atomic H adsorbed on Ru(0001) precovered with 1.3 dmpd per nm², 1.59 nm² cell, dmpd: 2,4-dimethylpentadienyl; RPBE//rev-vdW-DF2 (remark: the same calculation in rev-vdW-DF2 missed its lab check on clean surfaces; the clean surface's cell may differ in width); change in adsorption energy from the clean surface (positive if weaker) 0.06 eV
atomic oxygen bound to Mo(110) in the presence of 1.7 preadsorbed Cp ligands per nm², periodic surface cell of 1.75 square nanometres; optB88-vdW//rev-vdW-DF2 (remark: the same calculation in rev-vdW-DF2 missed its lab check on clean surfaces; the clean surface's cell may differ in width); change in adsorption energy from the clean surface (positive if weaker) 0.00 eV
HCOOH adsorbed on CH3C-precovered Rh(111) with 4.0 CH3C per nm², periodic surface cell of 1.01 square nanometres; r2SCAN+rVV10//rev-vdW-DF2 (remark: the same calculation in rev-vdW-DF2 missed its lab check on clean surfaces; an adsorbed state may be short-lived; the slab's lower magnetic state isn't used); change in adsorption energy from the clean surface (positive if weaker) 0.02 eV